Simulation summary

Q: What does r²SCAN give for HfTiZr2O2 (P1, No. 1) (under an applied pressure of 3 GPa)?
A: The electronic DOS in a window of about ±0.4 eV centered on the Fermi energy is 0.319 states/eV per atom.

Q: What does r²SCAN give for CrB-type YCo (Cmcm)?
A: The ΔHf is -0.05 eV per atom.

Q: What does SCAN+rVV10 give for TlCrO2Cl2 (Pmm2, No. 25) (ferromagnetic order)?
A: The magnetic moment is 0.50 μB per atom.

Q: What does PET-OMat-S (machine-learned potential) give for CsIrS2 (P6_3/mmc, No. 194)?
A: The elastic stiffness c44 is 27.60 GPa, the Poisson's ratio from the Hill-averaged bulk and shear moduli is 0.268, the longitudinal sound velocity vl (polycrystalline) is 3.886 km/s, the polycrystalline transverse sound velocity is 2.187 km/s and the Debye characteristic temperature from elastic data is 255.7 K.

Task: estimate the GGA-PBEsol result for W2MoSiC4 (P3m1, No. 156) (-2% biaxial strain parallel to (0001)).
Answer: electronic DOS in a window of about ±0.4 eV centered on the Fermi energy 0.483 states/eV per atom, E_strained − E_unstrained 11.12 meV per atom and average of the two in-plane principal stresses (tension taken as positive) -7.927 GPa

Q: What does r²SCAN give for TlKIn2O2 (Cm, No. 8)?
A: The shortest Tl nearest-neighbour distance is 3.000 Å and the longest center-to-vertex distance in the Tl coordination polyhedron is 3.855 Å.

Task: estimate the r2SCAN+rVV10 result for ZrTi3Co2Ni2Ge4 (Pm, No. 6) (under an applied pressure of 1.5 GPa).
Answer: mean atomic volume 13.9 Å³/atom

Task: estimate the mTASK result for Ga2SeSTe (Cc, No. 9) ([010]–[001] shear strain: +4.5%).
Answer: strong-absorption onset (α = 10 μm⁻¹) 3.696 eV, 589 nm reflectivity 17.09 %, real part of the complex refractive index at 589 nm 2.410, extinction coefficient k at 589 nm 0.000, real part of the complex refractive index at 193 nm 2.177 and extinction coefficient k at 193 nm 1.488

Q: What does r2SCAN-L give for BaSrRh2O6 (P3m1, No. 156) ((0001)-plane biaxial strain: +3.6%, cell clamped out of plane)?
A: The electronic DOS in a window of about ±0.2 eV centered on the Fermi energy is 0.645 states/eV per atom, the E_strained − E_unstrained is 15.08 meV per atom and the average of the two in-plane principal stresses (tension taken as positive) is 4.726 GPa.

Q: What does LAK give for Cd5HgS3Te3 (Cm, No. 8) (+1.6% biaxial strain parallel to (001))?
A: The electron effective mass m* is 0.11 m_0.

Task: estimate the r²SCAN result for Ga2Al4N3P3 (P3m1, No. 156).
Answer: ΔHf -0.70 eV per atom

Task: estimate the r²SCAN result for Co4Al3Ni (Immm, No. 71) (in the Co4Pt3Ni lattice).
Answer: magnetic moment 0.79 μB per atom